Calculated properties

Task: estimate the transition-state theory on rev-vdW-DF2//r2SCAN+rVV10 (no better than guessing on published processes) result for the initial uptake of tetrakis(dimethylamido)hafnium with no inhibitor on bare Ir(111) versus amorphous HfO2 with 6.7 OH per nm² (precursor at 10 Pa) (remark: this method missed its lab check on sticking probabilities; first steps on ideal surfaces, not a film's selectivity; one patch of a glass that a learned potential made; this approach missed its lab check on selectivity; uptake on Ir(111) may be too high).
Answer: log10 of the relative uptake rate on Ir(111) versus HfO2 at 150 °C 0.0, log10 of the relative uptake rate on Ir(111) versus HfO2 at 250 °C 0.0 and log10 of the relative uptake rate on Ir(111) versus HfO2 at 350 °C 0.2